{"compound": "α-Ti3SiC2(0001) grown on cubic Ge(111)", "method": "r²SCAN+rVV10", "shortest distance across [Å]": 2.56, "interface dipole [eV]": -0.02}
{"compound": "monoclinic Pd7Se2(001) grown on hexagonal MoSe2(0001)", "method": "r²SCAN+rVV10", "shortest distance across [Å]": 2.48, "interface dipole [eV]": 0.04}